First-principles data

r2SCAN gives Hf15Re9Ir8 [F-43m] a modulus of rigidity (G) of 112 GPa and a Young's modulus of elasticity of 288 GPa.
r2SCAN gives monoclinic LiCuSnS3 [Cc, No. 9] a modulus of rigidity (G) of 22 GPa and a Young's modulus of elasticity of 57 GPa.